First-principles data

Al1 As2 In3 Sb2 in Pm, monoclinic was studied in r2SCAN+rVV10, where its magnetization M equals 0.00 μ_B/atom. LiSr5GdMg5O12 in P21/m was studied in HSEsol, where its computed band gap Eg equals 4.63 eV. Within r2SCAN+U, Ba15 Cd1 Cu8 O48 W8 in P-4m2, tetragonal is found to have a highest magnetic moment on any atom of 0.73 μB, a saturation magnetic polarisation Js of 0.00 T and an energy of the lowest non-ferromagnetic order relative to the ferromagnetic state of -21 meV per magnetic atom. Within DFT (r2SCAN), Sb2 Te1 Th3 in Immm, orthorhombic is found to have a V/N of 32.1 Å³ per atom. As7 B1 Nb1 Ni8 Zr7 in Pm, monoclinic was studied in DFT-PBEsol, where its ΔHf equals -0.89 eV/atom. Within DFT (r2SCAN), Au3 Ca1 Cu1 Si4 Y3 in P6_3/mmc, hexagonal is found to have a shear elastic modulus of 51 GPa and an elastic modulus of 129 GPa. Within DFT (r2SCAN), Ni1 Sn6 Y2 in Cmmm, orthorhombic is found to have a ΔHf of -0.49 eV/atom. Within r2SCAN+rVV10, Mo8 S15 Tc1 in P3m1, trigonal is found to have a ΔHf of -0.81 eV/atom.